Calculated properties

ordered PbGe<sub>0.5</sub>Si<sub>0.5</sub> in #24 / MS1 (remark: doubtful: it includes the strain energy of another functional's geometry) / formation energy from the elements 0.3 eV atom⁻¹
In2Ga5P7 in R3m / DFT (r2SCAN) / formation energy from the elements -0.5 eV atom⁻¹
As<sub>2</sub>O<sub>2</sub>Se in #139 / hybrid DFT (HSE06) / formation energy from the elements -0.3 eV atom⁻¹
SrCaNBr in #164 / rev-vdW-DF2 / formation energy from the elements -1.6 eV atom⁻¹
La2CuAl3 in Cm / r²SCAN+SOC / formation energy from the elements -0.5 eV atom⁻¹
CsKAgSb in Ama2 / DFT-LDA (remark: doubtful: it includes the strain energy of another functional's geometry) / formation energy from the elements -0.4 eV atom⁻¹
Ti<sub>2</sub>VRh<sub>9</sub> in #164 / hybrid DFT (HSE06) / formation energy from the elements -0.7 eV atom⁻¹
MnFe<sub>2</sub>In<sub>3</sub> in #65 / MACE-MPA-0 (machine-learned potential) / formation energy from the elements 0.3 eV atom⁻¹
CsPbSb in #186 / PET-MAD-S 1.6+D3(BJ) (machine-learned potential) / formation energy from the elements -0.5 eV atom⁻¹
ordered RhCd<sub>0.5</sub>Zn<sub>1.5</sub> in #65 / DFT (PBEsol) / formation energy from the elements -0.3 eV atom⁻¹
Ba3BiO in Pm-3m / DFT (PBEsol) / formation energy from the elements -1.6 eV atom⁻¹
AlB<sub>3</sub>N<sub>3</sub>As in #160 / optB88-vdW / formation energy from the elements -0.7 eV atom⁻¹
NaSrAlH<sub>6</sub> in #216 / PET-OMAD-S+D3(BJ) (machine-learned potential) / formation energy from the elements -0.4 eV atom⁻¹
AgZnInS<sub>3</sub> in #8 / PET-OMAD-S (machine-learned potential) / formation energy from the elements -0.5 eV atom⁻¹
YNiCuSi<sub>2</sub> in #119 / hybrid DFT (HSE06) / formation energy from the elements -0.8 eV atom⁻¹
Ba2AuO3 in Immm / hybrid DFT (HSE06) / formation energy from the elements -1.8 eV atom⁻¹
PbHgS<sub>2</sub> in #12 / r²SCAN+rVV10+SOC (remark: doubtful: it includes the strain energy of another functional's geometry) / formation energy from the elements -0.4 eV atom⁻¹
Cs<sub>2</sub>RbKClF<sub>3</sub> in #6 / DFT (PBEsol) / formation energy from the elements -2.5 eV atom⁻¹
Ga<sub>2</sub>AlNP<sub>2</sub> in #44 / DFT-LDA / formation energy from the elements -0.5 eV atom⁻¹
Pd5InAs in P4/mmm / rVV10 / formation energy from the elements -0.4 eV atom⁻¹
ordered NbAs<sub>0.25</sub>P<sub>0.75</sub> in #5 / DFT (r2SCAN) / formation energy from the elements -1.0 eV atom⁻¹
Li2AgBiS4 in I-42m / MACE-MPA-0 (machine-learned potential) / formation energy from the elements -0.5 eV atom⁻¹
WRu2Zn in P4/mmm / r²SCAN+D3(BJ)-ATM+SOC / formation energy from the elements -0.1 eV atom⁻¹
MnFe<sub>2</sub> in #63 / DFT-LDA (remark: doubtful: it includes the strain energy of another functional's geometry) / formation energy from the elements -0.2 eV atom⁻¹